Computed values

Calculations on Hf2ZrN (Cmmm) with GGA-PBEsol yield a density of states N(E) averaged over approximately EF ± 0.2 eV of 0.443 states/eV per atom, a Fermi velocity averaged over the Fermi surface of 4.078 10⁵ m/s, a Voigt–Reuss–Hill shear modulus of 71.70 GPa, an E_VRH of 184.6 GPa, a Poisson's ratio (Hill) of 0.287 and a polycrystalline longitudinal sound velocity of 4.638 km/s.

Calculations on a thin (100)-oriented layer of ScAgGa (thickness ≈ 9 Å, indexed as {11-20} in the underlying hexagonal cell, Pd substituted for the outermost Ag) with GGA-PBEsol yield a density of states N(E) averaged over approximately EF ± 0.2 eV of 0.779 states/eV per atom.

Calculations on the (001) face of orthorhombic Ta5NbMo6 (Immm) (13.5 Å slab) with LDA yield a density of states N(E) averaged over approximately EF ± 0.2 eV of 0.839 states/eV per atom.

With optB88-vdW, we obtain for the (100) face of tetragonal Mg2LaZn4 (I4/mmm) (6.9 Å slab) (remark: doubtful) a density of states N(E) averaged over approximately EF ± 0.2 eV of 0.747 states/eV per atom.

Calculations on tetragonal Rh4Co (I4/m) with EV93 yield a density of states N(E) averaged over approximately EF ± 0.2 eV of 1.410 states/eV per atom, a spin polarisation near the Fermi level of -5.38 % and a maximum spin magnetic moment on a single atom of 1.909 Bohr magnetons.

Calculations on the (110) face of NaCl-type PuBi (6.7 Å slab) with GGA-PBEsol (remark: not the ground state) yield a density of states N(E) averaged over approximately EF ± 0.2 eV of 5.748 states/eV per atom, a spin polarisation near the Fermi level of 90.87 % and a maximum spin magnetic moment on a single atom of 5.172 Bohr magnetons.

Calculations on CoPd3Ni3 (R3m) with GGA-PBEsol yield a density of states N(E) averaged over approximately EF ± 0.2 eV of 1.433 states/eV per atom, a spin polarisation near the Fermi level of -65.74 % and a maximum spin magnetic moment on a single atom of 1.819 Bohr magnetons.

With HISS, we obtain for the (100) face of monoclinic Pt5Ge2 (C2/c) (10.7 Å slab) a density of states N(E) averaged over approximately EF ± 0.2 eV of 0.286 states/eV per atom.